{"compound": "monoclinic HfO2", "system": "C on the O site adjacent to Ca on the Hf site (C_O–Ca_Hf)", "method": "PBE0", "remark": "the host may rearrange around C_O–Ca_Hf(+1)", "binding energy of the complex (C_O[3+] + Ca_Hf[2-] → (C_O–Ca_Hf)[+], positive = bound) [eV]": 2.17}